Calculations on *Al(CH$_{3}$)F → *AlF + *CH$_{3}$ on the Al-terminated (100) facet of NiAl with rev-vdW-DF2 (remark: this method missed its lab check) yield an activation barrier from the adsorbed reactant of 0.52 eV.

With RPBE//rev-vdW-DF2, we obtain for the surface reaction Al(CH$_{3}$)$_{2}$Cl* → Al(CH$_{3}$)$_{2}$* + Cl* over Al-terminated RuAl(100) with a preadsorbed Cl density of 5.6 per nm² (1.07 nm² cell) (remark: the search may have missed a lower arrangement of the layer; only an estimate, as no saddle converged) an activation barrier from the adsorbed reactant of 1.01 eV and an energy of the transition state less that on the clean surface, both relative to the gas of 1.35 eV.

Calculations on the surface reaction N2H4(ads) → 2 NH2(ads) on Rh(111) with 1.9 preadsorbed Cp ligands per nm² (in-plane cell area 1.57 nm²) with r2SCAN+rVV10//rev-vdW-DF2 (remark: the same calculation in rev-vdW-DF2 missed its lab check on clean surfaces' barriers; the slab's lower magnetic state isn't used) yield an activation barrier from the adsorbed reactant of 0.48 eV and a reverse activation barrier from the separately adsorbed products of 1.97 eV.

With rev-vdW-DF2, we obtain for NbBr$_{5}$(ads) → NbBr$_{4}$(ads) + Br(ads) on NbSi$_{2}$(10$\bar{1}$2) (Si termination, H precoverage 9.8 nm⁻²) (1.53 nm² cell) (remark: this method missed its lab check on clean surfaces' barriers; the surface itself rearranges; the layer rearranges into a higher form than its reference, and a lower one may exist; it may split as it lands) an activation barrier from the adsorbed reactant of 0.12 eV.

With RPBE//rev-vdW-DF2, we obtain for the elementary step CH$_{3}$(ads) → CH$_{2}$(ads) + H(ads) on CoAl(110) terminated by both Al and Co, at CH$_{3}$ precoverage of 7.7 nm⁻² (0.91 nm² cell) (remark: the program warned about an electronic state) an activation barrier from the adsorbed reactant of 0.57 eV.

With rev-vdW-DF2, we obtain for the reaction Ni(CH2CHCH2)(Cp)* → Ni(CH2CHCH)(Cp)* + H* on Ni-terminated δ-Ni2Si(100) (axes b < a < c) precovered with 22.9 Ni per nm² (1.05 nm² cell) (remark: this method missed its lab check on clean surfaces' barriers; an adsorbate's ring lies on the surface, and has nearly left its metal; an adsorbed state may be short-lived; the barrier may be too high, as the path starts above the reactants' lowest state; the program warned about an electronic state) an activation barrier from the adsorbed reactant of 0.41 eV.

With RPBE//rev-vdW-DF2, we obtain for the reaction CH3CH2CHCH2* → CH3CHCHCH2* + H* on Ir(100) an activation barrier from the adsorbed reactant of 0.42 eV and an energy of the transition state relative to the gas-phase reactant of -0.18 eV.

Calculations on SiHCl* → SiCl* + H* on the Si/Ti-terminated C54-TiSi$_{2}$(131) surface (lattice parameters a < b < c) with r2SCAN+rVV10//rev-vdW-DF2 (remark: the same calculation in rev-vdW-DF2 missed its lab check; further bonds break past the saddle) yield an activation barrier from the adsorbed reactant of 0.49 eV.

With rev-vdW-DF2, we obtain for the reaction SiH3Cl* → SiH2Cl* + H* on Si-terminated tetragonal WSi2(112) precovered with 8.0 Cl per nm² (1.24 nm² cell) (remark: this method missed its lab check on clean surfaces' barriers; the surface itself rearranges; the layer has a lower arrangement that the search missed; the layer rearranges into a higher form than its reference, and a lower one may exist; may include a further rebuilding of the surface) an activation barrier from the adsorbed reactant of 1.38 eV.

Calculations on the reaction AlH(EtCp)* → Al(EtCp)* + H* on Al-terminated Ni2Al3(10-11) with optB88-vdW//rev-vdW-DF2 (remark: the same calculation in rev-vdW-DF2 missed its lab check) yield an activation barrier from the adsorbed reactant of 0.06 eV.

Calculations on the reaction MoHCp(CO)3* → MoHCp(CO)2* + CO* on Mo(110) precovered with 11.4 O per nm² (1.75 nm² cell) with r2SCAN+rVV10//rev-vdW-DF2 (remark: the same calculation in rev-vdW-DF2 missed its lab check on clean surfaces' barriers; a bond is so stretched that an adsorbate may be little more than its pieces; it may split as it lands; the layer has a lower arrangement that the search missed) yield an activation barrier from the adsorbed reactant of 0.48 eV.

Calculations on Ta(CH$_{3}$O)$_{5}$(NH)* → Ta(CH$_{3}$O)$_{4}$(NH)* + CH$_{3}$O* on TaN(10$\bar{1}$1) (ε phase, N-term.) with optB88-vdW//rev-vdW-DF2 (remark: the same calculation in rev-vdW-DF2 missed its lab check) yield an activation barrier from the adsorbed reactant of 0.09 eV.

With optB88-vdW//rev-vdW-DF2, we obtain for bond scission in CH$_{3}$N(CH$_{3}$)CH$_{2}$CHN(CH$_{3}$)CH$_{3}$* to give CH$_{3}$N(CH$_{3}$)CH$_{2}$CH* and N(CH$_{3}$)$_{2}$* on NiSi(010) with a mixed Ni–Si termination (axis convention b < a < c) (remark: the same calculation in rev-vdW-DF2 missed its lab check) an activation barrier from the adsorbed reactant of 0.69 eV.

With optB88-vdW//rev-vdW-DF2, we obtain for SiClCH3(ads) → CH3(ads) + SiCl(ads) on mixed-terminated (Co/Si) CoSi2(110) (remark: the same calculation in rev-vdW-DF2 missed its lab check) an activation barrier from the adsorbed reactant of 1.02 eV.

Calculations on the reaction Cu(acac)* → Cu(CH3C(O)CHC(CH2)O)* + H* on Al/Cu-terminated θ-CuAl2(101) (acac: acetylacetonate) with r2SCAN+rVV10//rev-vdW-DF2 (remark: the same calculation in rev-vdW-DF2 missed its lab check) yield an activation barrier from the adsorbed reactant of 1.16 eV.

Calculations on the reaction Al(acac)I2* → Al(acac)I* + I* on Al/Cu-terminated η2-CuAl(001) (axes b < c < a) (acac: acetylacetonate) with r2SCAN+rVV10//rev-vdW-DF2 (remark: the same calculation in rev-vdW-DF2 missed its lab check) yield an activation barrier from the adsorbed reactant of 0.10 eV and an energy of the transition state relative to the gas-phase reactant of -2.42 eV.

Calculations on the H-transfer step from adsorbed CH$_{3}$C(CH$_{2}$)OH to the Pt(111) surface, CH$_{3}$C(CH$_{2}$)OH* → CH$_{3}$C(CH)OH* + H* with optB88-vdW//rev-vdW-DF2 (remark: the same calculation in rev-vdW-DF2 missed its lab check) yield an activation barrier from the adsorbed reactant of 0.80 eV and an energy of the transition state relative to the gas-phase reactant of -0.71 eV.

With rev-vdW-DF2, we obtain for the reaction TiCpCl2* → TiCl2* + (Cp)* on Si/Ti-terminated Ti5Si3(0001) (remark: this method missed its lab check; the program warned about an electronic state; an adsorbate's ring lies on the surface, and has nearly left its metal) an activation barrier from the adsorbed reactant of 0.66 eV.

With optB88-vdW//rev-vdW-DF2, we obtain for the reaction AlH3(N(CH3)3)* → AlH2(N(CH3)3)* + H* on Al/Sc-terminated Al3Sc(111) precovered with 2.5 (MeCp) per nm² (2.03 nm² cell) (remark: the same calculation in rev-vdW-DF2 missed its lab check on clean surfaces' barriers; the surface itself rearranges; the layer rearranges into a higher form than its reference, and a lower one may exist; it may split as it lands; may include a further rebuilding of the surface) an activation barrier from the adsorbed reactant of 0.35 eV.

With RPBE//rev-vdW-DF2, we obtain for the reaction CHOH* → CH* + OH* on Si-terminated HfSi(210) (axes b < c < a) an activation barrier from the adsorbed reactant of 0.18 eV.

Calculations on the reaction CH$_{3}$OH* → CH$_{2}$OH* + H* on Ru(10$\bar{1}$5) precovered with 0.6 p-cymene per nm² (1.69 nm² cell, cymene: p-cymene) with r2SCAN+rVV10//rev-vdW-DF2 (remark: the same calculation in rev-vdW-DF2 missed its lab check on clean surfaces' barriers; the search may have missed a lower arrangement of the layer) yield an activation barrier from the adsorbed reactant of 0.32 eV and a reverse activation barrier from the separately adsorbed products of 1.04 eV.

With optB88-vdW//rev-vdW-DF2, we obtain for the fragmentation of adsorbed MoO$_{2}$Br$_{2}$ into adsorbed MoO$_{2}$Br and one bromine adatom on the Si-terminated (112) face of tetragonal MoSi$_{2}$ with silicon predeposited at an areal density of 16.9 atoms/nm² (1.24 nm² cell) (remark: the same calculation in rev-vdW-DF2 missed its lab check on clean surfaces' barriers; the surface itself rearranges; the layer rearranges into a lower form than its reference; the layer has a lower arrangement that the search missed; counts from the reactant's rearranged layer; the top may be too high, as its layer is in a higher form than the reactant's) an activation barrier from the adsorbed reactant of 0.06 eV.

With RPBE//rev-vdW-DF2, we obtain for SiH$_{3}$Cl(ads) → SiH$_{2}$Cl(ads) + H(ads) on iPr-amd-precovered (1.3 nm⁻²) Co/Si-terminated CoSi(100) (1.56 nm² cell, iPr-amd: N,N'-diisopropylacetamidinate) (remark: it may split as it lands) an activation barrier from the adsorbed reactant of 0.35 eV.

Calculations on the reaction HfHNCl* → HfHCl* + N* on Hf/N-terminated HfN(100) with r2SCAN+rVV10//rev-vdW-DF2 (remark: the same calculation in rev-vdW-DF2 missed its lab check) yield an activation barrier from the adsorbed reactant of 3.15 eV.